First-principles data

crystal	symmetry	case	lab value	method	result
CH₃Br	No. 14	-	-	HSE06+D3(BJ)	electron effective mass m* 1.31 m0
Y2C electride	R-3m	+5.4% shear strain between [0001] and [11-20]	unstrained Y2C (R-3m): band gap 0 eV (metallic, no gap)	HSEsol	theoretical E_gap 0.00 eV
SnSmO	No. 129	-	-	GGA-PBEsol	theoretical E_gap 0.00 eV
Bi₂NiTi₆	No. 189	-	-	r²SCAN	density of states N(E) averaged over approximately EF ± 0.2 eV 0.858 states/eV per atom; modulus of rigidity (Hill average) 60.31 GPa; E_Hill 153.9 GPa; C11 198.7 GPa; C12 89.84 GPa; C13 76.45 GPa